DFT results

Ca4Sn2S3O5 (Pm) (+1% biaxial strain in the (001) plane) was studied in r2SCAN meta-GGA (remark: doubtful), where its directional harmonic mean hole mass ⟨1/m$_h$*⟩⁻¹ equals 0.877 m_0.
Within DFT (PBEsol), Na2BaSrB2O6 (Cm) (-1% biaxial strain in the (100) plane) (remark: doubtful) is found to have a directional harmonic mean hole mass ⟨1/m$_h$*⟩⁻¹ of 2.143 m_0.
tetragonal Tl$_4$O$_5$Te (I4/m) was studied in MS1, where its directional harmonic mean hole mass ⟨1/m$_h$*⟩⁻¹ equals 0.826 m_0.
HgCd2S2Se (R3m) was studied in r2SCAN meta-GGA, where its directional harmonic mean hole mass ⟨1/m$_h$*⟩⁻¹ equals 0.174 m_0.
Within HSE06 hybrid DFT, Pb4SnSe3Te2 (R-3m) (remark: doubtful) is found to have a directional harmonic mean hole mass ⟨1/m$_h$*⟩⁻¹ of 0.111 m_0.
Within mBJ, rhombohedral CsZnAs$_3$O$_6$ (R3) (remark: doubtful) is found to have a directional harmonic mean hole mass ⟨1/m$_h$*⟩⁻¹ of 1.432 m_0.
Within r2SCAN meta-GGA, Sr2ZrHfO6 (Fm-3m) (on the lattice of Sr2ZrTiO6) (remark: doubtful) is found to have a directional harmonic mean hole mass ⟨1/m$_h$*⟩⁻¹ of 1.260 m_0.
Within DFT (PBEsol), monoclinic CaLaAlS$_4$ (P2$_1$/m) is found to have a directional harmonic mean hole mass ⟨1/m$_h$*⟩⁻¹ of 0.580 m_0.
tetragonal SrAgAsS$_4$ (I$\bar{4}$) was studied in DFT (PBEsol) (remark: doubtful: it relaxed to a cell whose proportions differ from the given one's by over 8%), where its directional harmonic mean hole mass ⟨1/m$_h$*⟩⁻¹ equals 5.022 m_0.
orthorhombic KO (Cmce) (uniaxial strain ∥ [100]: -1.5%) was studied in mBJ (remark: doubtful), where its directional harmonic mean hole mass ⟨1/m$_h$*⟩⁻¹ equals 7.569 m_0.
low cristobalite (SiO$_2$) was studied in WC, where its directional harmonic mean hole mass ⟨1/m$_h$*⟩⁻¹ equals 1.833 m_0.
cubic Sr$_2$UCdO$_6$ (Fm$\bar{3}$m) was studied in SCAN+rVV10 (remark: doubtful), where its directional harmonic mean hole mass ⟨1/m$_h$*⟩⁻¹ equals 1.109 m_0.
SnSeS (P-3m1) was studied in rev-vdW-DF2, where its directional harmonic mean hole mass ⟨1/m$_h$*⟩⁻¹ equals 0.618 m_0.
Within DFT (PBEsol), tetragonal YSbO$_4$ (I4$_1$/amd) (remark: doubtful) is found to have a directional harmonic mean hole mass ⟨1/m$_h$*⟩⁻¹ of 1.734 m_0.
Within DFT (PBEsol), CdI3 (C2) (+2.4% biaxial strain in the (100) plane, other dimensions held) is found to have a directional harmonic mean hole mass ⟨1/m$_h$*⟩⁻¹ of 1.406 m_0, a 50th-percentile optical transition energy of 4.634 eV, a strain-induced change in total energy of 1.409 meV/atom and a mean in-plane stress (negative in compression) of 0.239 GPa.
triclinic C$_{10}$H$_{12}$O$_8$ (P$\bar{1}$) (under 4.5 GPa) was studied in r2SCAN+D3(BJ), where its directional harmonic mean hole mass ⟨1/m$_h$*⟩⁻¹ equals 3.336 m_0.
Within mBEEF, orthorhombic CS$_2$ (Cmce) (under 3 GPa) is found to have a directional harmonic mean hole mass ⟨1/m$_h$*⟩⁻¹ of 0.843 m_0.
Within BEEF-vdW, hexagonal In$_2$CN$_2$O$_2$ (P6$_3$/mmc) (remark: doubtful) is found to have a directional harmonic mean hole mass ⟨1/m$_h$*⟩⁻¹ of 1.581 m_0.
Pb2ZrTiO6 (Pmm2) (+1.5% biaxial strain in the (001) plane) was studied in DFT-LDA (remark: doubtful), where its directional harmonic mean hole mass ⟨1/m$_h$*⟩⁻¹ equals 0.537 m_0.
Within LDA+U, orthorhombic ordered Li$_4$Sn$_{0.5}$Ge$_{0.5}$O$_4$ (Amm2) is found to have a directional harmonic mean hole mass ⟨1/m$_h$*⟩⁻¹ of 1.488 m_0.
rhombohedral NaNCO (R3m) was studied in TASK, where its directional harmonic mean hole mass ⟨1/m$_h$*⟩⁻¹ equals 2.578 m_0.
Within DFT (PBEsol), cubic NaSrGeNbO$_6$ (F$\bar{4}$3m) (remark: doubtful) is found to have a directional harmonic mean hole mass ⟨1/m$_h$*⟩⁻¹ of 1.327 m_0.
Within r2SCAN meta-GGA, tetragonal CsK$_2$AsO$_4$ (I$\bar{4}$2m) (remark: doubtful) is found to have a directional harmonic mean hole mass ⟨1/m$_h$*⟩⁻¹ of 3.652 m_0.
Within r2SCAN meta-GGA, monoclinic Ge$_2$C$_3$ (C2/m) is found to have a directional harmonic mean hole mass ⟨1/m$_h$*⟩⁻¹ of 0.231 m_0 and a 50th-percentile optical transition energy of 5.624 eV.
MnCl2 (P4/nbm) was studied in HSE06 hybrid DFT (remark: doubtful), where its directional harmonic mean hole mass ⟨1/m$_h$*⟩⁻¹ equals 2.006 m_0.
Within HSE06 hybrid DFT, orthorhombic Cs$_2$PbTe$_2$ (Ibam) (+1.2% isotropic strain within the (001) plane) (remark: doubtful) is found to have a directional harmonic mean hole mass ⟨1/m$_h$*⟩⁻¹ of 4.774 m_0.
Within r2SCAN meta-GGA, tetragonal ordered HfSn$_{0.5}$Ge$_{0.5}$O$_4$ (I$\bar{4}$m2) is found to have a directional harmonic mean hole mass ⟨1/m$_h$*⟩⁻¹ of 1.557 m_0.
Within DFT (PBEsol), tetragonal ScPb$_2$TaO$_6$ (P4/mmm) (under 8 GPa) (remark: doubtful) is found to have a directional harmonic mean hole mass ⟨1/m$_h$*⟩⁻¹ of 0.448 m_0.
triclinic Hf$_2$PdS$_6$ (P$\bar{1}$) was studied in DFT-LDA (remark: doubtful), where its directional harmonic mean hole mass ⟨1/m$_h$*⟩⁻¹ equals 1.002 m_0.
Within r2SCAN+D4, triclinic C$_6$H$_8$F$_4$Hg$_2$N$_2$ (P$\bar{1}$) (remark: doubtful) is found to have a directional harmonic mean hole mass ⟨1/m$_h$*⟩⁻¹ of 1.803 m_0.
monoclinic C$_6$H$_3$Cl$_3$ (C2/c) (-2.4% isotropic strain within the (001) plane) was studied in r2SCAN+D3(BJ), where its directional harmonic mean hole mass ⟨1/m$_h$*⟩⁻¹ equals 1.855 m_0, its strain-induced change in total energy equals 1.293 meV/atom and its mean in-plane stress (negative in compression) equals -0.571 GPa.
Within r2SCAN meta-GGA, monoclinic SrCaSnPbTe$_4$ (P2/m) (uniaxial strain ∥ [010]: +3%) is found to have a directional harmonic mean hole mass ⟨1/m$_h$*⟩⁻¹ of 0.306 m_0.